1. amorphous SiO$_2$ slab bearing 4.1 OH per square nanometer of surface, band of the C-C stretch of CH3 bonded to C (mixed with the N-C stretch of CH2 bonded to C and N; the lower in wavenumber of 2 such; one mode per cell) at the reacting site after the step (O)2Hf(NEtMe)2* + H2O → (O)2Hf(NEtMe)(OH)* + HNEtMe (earlier: Hf(NEtMe)4 binds at O-H and loses NEtMe as HNEtMe, then the grafted group loses NEtMe as HNEtMe to another O-H), cell covering 1.5 square nanometres: r²SCAN+rVV10 (remark: not checked against measurements; one small patch, and a learned potential made the glass; the product may have lower forms) per-cell infrared absorption intensity for light polarized normal to the surface 0.1 km/mol